Computed values

When TiW2CN2 (space group P-6m2) is calculated with GGA-PBEsol, the formation energy is -0.90 eV/atom.